Computed values

| Formula | Case | Functional | Remark | Result |
|---|---|---|---|---|
| OH-terminated bixbyite In2O3(111) with a bridging OH density of 3.4 nm⁻² | C atom (in C3H9Si; bonded to 3 H and Si; one of 3 alike) of the adsorbed product of the step O-H* + SiMe3(NMe2) → O-SiMe3* + HNMe2, adsorption density 0.56 nm⁻² | r2SCAN on r2SCAN+rVV10 geometries | the product may have lower forms | Bader charge of C (ground state) -0.71 e; Bader charge of C (with the core hole, counting its charge) -1.39 e; adsorbate's gain of Bader electrons with the core hole (which overstates the charge transfer) 0.11; range of the initial-state C 1s shifts over the like atoms (highest less lowest) 0.38 eV |
| S in the asymmetric 52.2° Σ75 GB with boundary planes (3 -4 0) and (2 -11 10) in CsCl-structure NiAl | minimum-energy arrangement found, solute density 3.25 atoms nm⁻² | r²SCAN | not checked against measurements; the solute changed the boundary's structure | segregation energy from its most stable site in bulk NiAl (negative if bound) (mean per solute atom) -4.69 eV |